Simulation summary

Within HISS, the (001) surface of EuGa (C2/m) (15.7 Å film) is found to have a work function of 2.74 eV.

Within PBEsol+D3(BJ), Sb_Si in GaLiSi2O6 (C2/c) (1/8 substitution) (remark: doubtful: it includes the strain energy of another functional's geometry) is found to have a substitution energy of 7.05 eV.

Al2CuNi3 (Cmmm) was studied in PBEsol, where its density of electronic states g(E) within roughly 0.4 eV on either side of the Fermi level equals 0.471 states/eV per atom.

Within HSE06, Fe2CoNi3 (Cmmm) is found to have a density of electronic states g(E) within roughly 0.2 eV on either side of the Fermi level of 0.253 states/eV per atom, an electron spin polarization in an energy window around E_F of -23.95 % and a max. atomic spin moment m_s of 3.324 μ_B.

Mg substituting for Ca (site 3 of 3) in Ca5Ga2N4 (P21/c) (1 in 20) was studied in r²SCAN+rVV10, where its substitution energy equals 0.89 eV.

The (0001) surface of CrIr3 (P63/mmc) (8.5 Å film) was studied in r2SCAN (remark: doubtful), where its density of electronic states g(E) within roughly 0.2 eV on either side of the Fermi level equals 0.949 states/eV per atom.

H_i^× in Ti4La3O12 (Amm2) (pure-element reservoirs, 38-atom supercell) was studied in r²SCAN+D3(BJ), where its formation energy E_f equals 0.51 eV.

Cu_i^× in Zn2Cu2Ca (I4/mmm) (pure-element reservoirs, 25-atom supercell) was studied in PBEsol, where its formation energy E_f equals 0.93 eV.

Within r²SCAN+D3(BJ)-ATM, As_Te (next to 3 Re) in Re3TaS4Te4 (R3m) (1/16 substitution) is found to have a density of electronic states g(E) within roughly 0.4 eV on either side of the Fermi level of 0.392 states/eV per atom.

Within HSEsol, the (001) surface of Sc6Ru5Sn (Immm) (20.3 Å film) is found to have a calculated band gap of 0.00 eV.

Zn2Al2Au2Sc3 (Cm) was studied in r²SCAN-L (remark: doubtful: it includes the strain energy of another functional's geometry), where its alloy formation enthalpy from the C2/m parent compounds Sc3Au2Zn4 and Sc3Au2Al4 equals -2.620 meV atom⁻¹.

Within r2SCAN, the (10-10) face of Fe3RuY2 (P63/mmc) (d_slab = 8.7 Å) (remark: doubtful) is found to have a surface energy per unit area of 1.38 J m⁻².

Within PET-OMat-S (machine-learned potential), the (010) face of Ni4Ru (Immm) (d_slab = 3.5 Å) is found to have a surface energy per unit area of 2.40 J m⁻².

Hg3CdSeS3 (R3m) was studied in PET-MAD-S 1.6 (machine-learned potential), where its Hill-averaged shear modulus G_H equals 12.81 GPa, its isotropic Young's modulus in the Voigt–Reuss–Hill (VRH) scheme equals 35.56 GPa, its highest zone-center phonon frequency of the computed cell equals 260.9 cm-1, its alloy formation enthalpy from the P-43m parent compounds CdHg3Se4 and CdHg3S4 equals 3.964 meV atom⁻¹, its ν (Hill average) equals 0.388 and its longitudinal sound velocity v_l (polycrystalline) equals 3.184 km/s.

Within PBEsol, a neutral Hf-on-Zr antisite in Hf3ZrP4 (P3m1) (32-atom cell, from the pure elements) is found to have a formation energy E_f of 0.22 eV.

Au_Ni in Al6Cu3Ni2Co (Cmmm) (1/4 substitution) was studied in MACE-MPA-0 (machine-learned potential), where its substitution energy equals 1.12 eV.

Within LDA, Ge8SnSe7 (P1) (small pair separation) (remark: doubtful: it includes the strain energy of another functional's geometry) is found to have an energy of the pair relative to the two isolated defects of -0.506 eV.

InAu2IrSc4 (C2/m) was studied in PBEsol, where its V/N equals 18.9 Å^3/atom.

Sr2Ag2Ge (C2/c) was studied in r2SCAN, where its calculated band gap equals 0.00 eV.

Bi_Si (site 1 of 2) in y-yttrium disilicate (1/8 substitution) was studied in r2SCAN, where its length of lattice vector a equals 5.122 angstrom, its lattice constant b equals 8.150 angstrom, its unit-cell parameter c equals 7.304 angstrom, its avg. dopant–NN distance (4 neighbors) equals 2.090 angstrom and its relative change in mean atomic volume equals 1.908 %.

Within PBEsol+SOC, Fe3MnGd4Si4 (I-42m) is found to have a density of electronic states g(E) within roughly 0.4 eV on either side of the Fermi level of 0.999 states/eV per atom, a max. atomic spin moment m_s of 6.817 μ_B and a maximum magnitude of the site-projected orbital moment of 0.030 μ_B.

Cu_i^× in In4CuAg (Cccm) (pure-element reservoirs, 36-atom supercell) was studied in HSE06 (remark: doubtful: it includes the strain energy of another functional's geometry), where its formation energy E_f equals 0.74 eV.

Within PBEsol, a (001) film of Au2Cu (about 11 Å thick) (remark: doubtful) is found to have a density of electronic states g(E) within roughly 0.2 eV on either side of the Fermi level of 0.264 states/eV per atom.

S_Te in silicon monotelluride (Cmc21) (x_S = 8.33%) was studied in r²SCAN+D3(BJ), where its length of lattice vector a equals 3.787 angstrom, its lattice constant b equals 14.74 angstrom, its unit-cell parameter c equals 4.045 angstrom, its avg. dopant–NN distance (2 neighbors) equals 2.183 angstrom and its relative change in mean atomic volume equals -1.487 %.

Within MACE-MPA-0 (machine-learned potential), a neutral Mg vacancy in MgZn3O4 (I4/mmm) (40-atom cell, from the pure elements) is found to have a formation energy E_f of 5.40 eV.

Ca_Na (site 4 of 4) in MgNa4Ge2Se6 (C2) (1/8 substitution) was studied in BLYP (remark: doubtful: it includes the strain energy of another functional's geometry), where its substitution energy equals -1.15 eV.

W substituting for Si in MgCu2SiSe4 (Pmn21) (12.5% W) was studied in HSE06, where its calculated widest DOS gap near the Fermi level E_F equals 1.570 eV, its calculated gap between the highest occupied and lowest unoccupied levels equals 1.570 eV, its total magnetic moment per cell equals 2 μ_B and its max. atomic spin moment m_s equals 1.299 μ_B.

The (11-20) face of InCa3O (P63/mmc) (d_slab = 13.7 Å) was studied in LDA (remark: doubtful: it includes the strain energy of another functional's geometry), where its surface energy per unit area equals 1.10 J m⁻².

Within B3LYP, Se substituting for Te (site 1 of 3) in Cd6STe5 (C222) (1 in 20) is found to have a calculated widest DOS gap near the Fermi level E_F of 1.729 eV and a calculated gap between the highest occupied and lowest unoccupied levels of 1.729 eV.

Within r2SCAN, B_C in CoHgC4N4S4 (I-4) (x_B = 25%) is found to have a length of lattice vector a of 11.06 angstrom, a unit-cell parameter c of 4.705 angstrom, a mean dopant–nearest-neighbour distance of 1.297 angstrom and a relative change in mean atomic volume of 1.798 %.

Within r²SCAN+rVV10, the (11-20) face of Y2SiSe (R-3m) (d_slab = 6.1 Å) is found to have a surface energy per unit area of 1.57 J m⁻².

Ga3Al3P5As (P1) was studied in r²SCAN+D3(BJ)-ATM, where its electron band mass equals 0.42 m₀.